Calculated properties

* Ag2In2GeO6 (C2/m): r2SCAN+D3(BJ)-ATM formation energy -1.35 eV/atom
* monoclinic Hg1 K1 S1 (C2/m): GGA-PBEsol formation energy -0.68 eV/atom
* orthorhombic Mn2 Pb1 Sn3 (Fmm2): GGA-PBEsol formation energy 0.05 eV/atom
* tetragonal Ba1 Ca1 Ga1 (P4/nmm): GGA-PBEsol formation energy -0.27 eV/atom
* orthorhombic Au3 Ba3 Ge2 In6 Si1 (Fmm2): r²SCAN formation energy -0.58 eV/atom
* high quartz (SiO₂): GGA-PBEsol formation energy -2.88 eV/atom [experiment: SiO2 (phase not stated): formation enthalpy = -910.7 kJ/mol (298 K)]
* monoclinic Mg1 Pb4 S4 Se4 Sn2 Zn1 (Pm): PET-OMat-S (machine-learned potential) formation energy -0.58 eV/atom
* orthorhombic Co3 Mn2 Ni2 Pt1 (Cmmm): AM05 (remark: doubtful: it includes the strain energy of another functional's geometry) formation energy 0.02 eV/atom